Computed values

| Compound | Space group | Method | Remark | Result |
|---|---|---|---|---|
| PbGe3Se2Te2 | C2/m | PBEsol | - | mean distance from the Pb site to its 6 nearest neighbours 3.054 Å |
| InGaAl4N6 | Cm | PBE | doubtful: it includes the strain energy of another functional's geometry | formation energy -1.09 eV/atom |
| SnSi2 | I4/mmm | GFN1-xTB (tight binding) | - | volume 16.8 Å³/atom |
| HfZrSi4N6 | P3m1 | PBEsol | - | density of states within about 0.4 eV of the Fermi level 0.099 states/eV per atom |